Computed values

LaY4Cu5 (P4/mmm, No. 123), Lu-for-Y substitution (site 2 of 2), 1 in 16 / r2SCAN+SOC (remark: doubtful: it includes the strain energy of another functional's geometry) / ΔE_sub: -0.1 eV
CoSi4 (P3121), Sn substituting for Si (site 2 of 3), 1 in 24 / PBEsol / ΔE_sub: 0.8 eV
La2Rh4AgSn3 (C222, No. 21), Sb-for-Sn substitution (8-fold site), 1 in 9 / rev-vdW-DF2 (remark: doubtful: it includes the strain energy of another functional's geometry) / ΔE_sub: -0.2 eV
Co2B (I4/mcm, No. 140), Ta-for-Co substitution, 1 in 16 / HSE06 (remark: doubtful) / ΔE_sub: -1.2 eV
Ba2LaIrO6 (R-3), N substituting for O, 1 in 18 / SevenNet-l3i5 (machine-learned potential) / ΔE_sub: 3.7 eV
Ti2NbAl9 (I4/mmm, No. 139), Sc-for-Ti substitution, 1 in 8 / HSE06 (remark: doubtful: it includes the strain energy of another functional's geometry) / ΔE_sub: 0.4 eV
Cu2HgSnTe4 (I-42m), Co substituting for Sn, 1 in 4 / MACE-MPA-0 (machine-learned potential) / ΔE_sub: 1.1 eV
Ba2SrCa (F-43m, No. 216), Sc-for-Ca substitution, 1 in 8 / vdW-DF3-opt2 (remark: doubtful: it includes the strain energy of another functional's geometry) / ΔE_sub: 1.0 eV
BaCa2MgSi2O8 (P-3, No. 147), Ag-for-Ca substitution, 1 in 6 / SOGGA / ΔE_sub: 7.5 eV
beta-NiAl, Ir-for-Ni substitution, 1 in 16 / HSE06 / ΔE_sub: -0.8 eV
Pt3SeS5, Cu-for-Pt substitution (next to 6 S) in a sheet, 1 in 9 / vdW-DF2 (remark: doubtful: it includes the strain energy of another functional's geometry) / ΔE_sub: 1.8 eV
CaAl4O7 (C2/c, No. 15), C-for-O substitution (site 1 of 4), 1 in 28 / PBEsol / ΔE_sub: 9.0 eV
MgRu2Ge2 (P4/mbm, No. 127), Au-for-Ru substitution, 1 in 12 / SevenNet-0 (machine-learned potential) / ΔE_sub: 0.5 eV
Cs2ScCl5 (P4/mmm, No. 123), Zr-for-Sc substitution, 1 in 4 / HSE06 (remark: doubtful: it includes the strain energy of another functional's geometry) / ΔE_sub: 2.0 eV
Ga5Al3P5As3 (P1, No. 1), Zn-for-Al substitution (next to 1 As, 1 Ga and 2 P), 1 in 6 / HSE06 (remark: doubtful: it includes the strain energy of another functional's geometry) / ΔE_sub: 1.3 eV
Na2In2SiS6 (Cc, No. 9), I-for-S substitution (site 1 of 6), 1 in 24 / MS1 (remark: doubtful: it includes the strain energy of another functional's geometry) / ΔE_sub: 1.6 eV
RbCN5O2 (P1), Si substituting for N (site 4 of 5), 1 in 20 / r2SCAN / ΔE_sub: -2.9 eV
B2 TiRu (Pm-3m, No. 221), Si-for-Ti substitution, 1 in 16 / MACE-MPA-0 (machine-learned potential) / ΔE_sub: -0.3 eV
Ba2GeAs2 (P21/c, No. 14), In-for-Ge substitution, 1 in 8 / HSE06 (remark: doubtful: it includes the strain energy of another functional's geometry) / ΔE_sub: 0.4 eV
Sn2Ge5Se2Te5 (Cm), Sb substituting for Se (next to 6 Ge), 1 in 6 / TM (remark: doubtful: it includes the strain energy of another functional's geometry) / ΔE_sub: 0.8 eV
Sr3InO (Pm-3m, No. 221), Ga-for-In substitution, 1 in 8 / r2SCAN / ΔE_sub: 0.5 eV
HfZrCTe (P-3m1), Ta substituting for Hf, 1 in 8 / PET-MAD-S 1.6 (machine-learned potential) / ΔE_sub: 1.2 eV
C15 TiCo2, Ge-for-Ti substitution, 1 in 8 / WC (remark: doubtful: it includes the strain energy of another functional's geometry) / ΔE_sub: 1.4 eV
LiSr3IrO6 (R-3c, No. 167), Co-for-Ir substitution, 1 in 4 / r2SCAN (remark: doubtful: the run may have ended in a false, metastable or unconverged electronic or spin state) / ΔE_sub: -0.3 eV
SrAgIn (P31m, No. 157), Au-for-Ag substitution (next to 3 In and 6 Sr), 1 in 9 / r2SCAN / ΔE_sub: -1.0 eV
Au2Zn3 (P-3m1, No. 164), Pd-for-Au substitution, 1 in 18 / HSE06 / ΔE_sub: -0.6 eV
Sc3IrO (Cmcm, No. 63), Se-for-O substitution, 1 in 6 / r2SCAN / ΔE_sub: 4.4 eV
AgCuHgGeTe4 (I-4, No. 82), In-for-Ge substitution, 1 in 4 / r2SCAN+SOC (remark: doubtful: it includes the strain energy of another functional's geometry) / ΔE_sub: -0.9 eV
NiNb2S4Se2, Sb-for-S substitution (next to 3 Nb) in a sheet, 1 in 12 / HSE06 / ΔE_sub: 1.9 eV
Ga7AlP7As (Cm, No. 8), Sb-for-P substitution (site 1 of 7), 1 in 14 / PBEsol / ΔE_sub: 1.1 eV
Mg7In (Fm-3m, No. 225), Sn-for-In substitution, 1 in 8 / HSE06 (remark: doubtful) / ΔE_sub: 0.0 eV
Cr3C2 (Cmcm, No. 63), W-for-Cr substitution (site 1 of 2), 1 in 18 / r2SCAN / ΔE_sub: 0.7 eV